Formula  Symmetry  System  Theory  Mean nearest-neighbour (NN) spacing [angstrom]  Shortest Mn nearest-neighbour distance [angstrom]  Maximum distance from Mn to its first-shell neighbors [angstrom]
orthorhombic MnFePtNi  Pmmm, no. 47  +2.4% uniaxial strain along [100], other dimensions held  PBE  2.660  2.660  2.676